Computed values

Zn3SSeTe (Imm2, no. 44), Cl on the Se site, 1 in 5
functional: r²SCAN+D4
substitution energy E_sub: 1.46 eV

ordered Zr0.75Ti0.25S2, neutral vacancy on the S sublattice (next to 3 Zr) in a sheet, 36-atom cell
functional: r²SCAN
thickness d from the bottommost to the topmost atom: 3.160 Å
average outward displacement of the defect's nearest neighbors: 0.375 Å
maximum host-atom displacement: 0.380 Å

Cs5AuAs2 (R-3m), (11-20) surface, 15.3 Å film
functional: HSE06
calculated electronic band gap: 0.52 eV

BaSr2In3 (P4/mmm, no. 123)
functional: PBEsol
elastic stiffness c33: 41.79 GPa
elastic stiffness c44: 28.49 GPa
ν_VRH: 0.268

Ba3SrNb2O9 (P-3m1), Hf substituting for Nb, 1 in 4
functional: LDA
calculated largest energy gap near the Fermi level: 2.804 eV
calculated gap between the highest occupied and lowest unoccupied levels: 0.000 eV

CaZrP2O8 (C2/m, no. 12)
functional: r²SCAN
avg. distance from P to its 4 NNs: 1.536 Å

Pd3AuSn, thin film exposing the (001) face, about 9 Å thick (on the ordered crystal's own axes), with Sb for the outermost Sn
functional: r²SCAN
electronic DOS in a window of about ±0.2 eV centered on the Fermi energy: 0.471 states/eV per atom

Fe2Pt2Ni3 (I4/mmm), (101) surface, 7.8 Å film
functional: PBEsol
electronic DOS in a window of about ±0.2 eV centered on the Fermi energy: 1.392 states/eV per atom
spin polarization around the Fermi energy: -62.42 %
largest atomic spin magnetic moment: 2.936 Bohr magnetons